Computed values

Formula  Symmetry  System  Theory  Result
WC  P-6m2  Cr diffusion via vacancies, W-site substitutional–vacancy pair, vacancy also on the W site  r2SCAN meta-GGA  net atomic charge of Cr from Bader analysis, lowest-energy state 1.18 e; m_Cr, lowest-energy state 0 μ_B; defect-induced volume change upon relaxation, lowest-energy state -6.0 Å³; closest Cr-C contact in the lowest-energy structure 2.06 Å
TiB2  P6/mmm  Cr interstitial  r2SCAN meta-GGA  partial charge on chromium from Bader analysis 0.23 e; Cr site moment, m(Cr) 0 μ_B; defect relaxation volume 17.1 Å³; nearest Cr–Ti separation 1.76 Å; nearest Cr–B separation 1.97 Å
RhSi  Pnma  Cr at the Si position  r2SCAN meta-GGA  partial charge on chromium from Bader analysis 0.93 e; Cr site moment, m(Cr) 2.94 μ_B; defect relaxation volume 3.4 Å³; nearest Cr–Rh separation 2.51 Å; nearest Cr–Si separation 2.63 Å
AlTiN2  I41/amd  Cr at the Al position, alloy with an ordered atomic arrangement  r2SCAN meta-GGA  partial charge on chromium from Bader analysis 1.47 e; Cr site moment, m(Cr) 2.06 μ_B; defect relaxation volume 0.6 Å³; nearest Cr–N separation 2.04 Å